Computed values

Compound  Functional  Surface energy [J/m²]  lab value
TiO2-II(120) surface  r²SCAN+rVV10  1.41  TiO2 (rutile, P42/mnm): mean surface energy 2.2 J/m² (surface enthalpy)